DFT results

formula, space group, case, theory, density of electronic states g(E) within roughly 0.2 eV on either side of the Fermi level [states/eV per atom]
Hf5ZrC2P2, "Amm2, orthorhombic", (100) in-plane biaxial strain of -1.5%, vdW-DF-C09, 0.323